Computed values

Crystal, System, Method, ECN(Sc), Mean bond length around Sc [Å], ECN(Hf), Mean bond length around Hf [Å], ECN(O), Mean bond length around O [Å]
Sc-doped antipolar orthorhombic Pbca HfO2 with 6.25% Sc on the cation sites and 1.56% charge-compensating O vacancies on the O sites, "clamped to the polar phase's (111) plane at -2% biaxial strain, in its own lowest orientation, one quasi-random Hf30Sc2O63 cell", r²SCAN+rVV10, 6.3, 2.123, 6.8, 2.118, 3.4, 2.117